formula, symmetry, system, theory, Seebeck coefficient with 10¹⁹ electrons per cm³ at 300 K by AMSET [μV/K]
ZnSiP2, Pca21, "temperature: 300, carriers: electrons, doping: 19", AMSET in r2SCAN, -276